Simulation summary

| compound | theory | remark | atomic exchange rate per path, adatom with surface atom, at 25 °C [s⁻¹] | atomic exchange rate per path, adatom with surface atom, at 100 °C [s⁻¹] | atomic exchange rate per path, adatom with surface atom, at 250 °C [s⁻¹] | atomic exchange rate per path, adatom with surface atom, at 400 °C [s⁻¹] |
|---|---|---|---|---|---|---|
| single W adatom on Zn(1 ML, pseudomorphic)/Cu(100) | transition-state theory on RPBE with r2SCAN+rVV10's prefactor | not checked against measurements; the adatom is metastable, as it's lower once it enters or rearranges the surface; functionals disagree on its spin; the added element's arrangement is assumed; the prefactor is assumed, and may be tenfold off; only a scale, as the barrier is under 3 kT | 2.9e+11 | 4.3e+11 | 6.8e+11 | 8.7e+11 |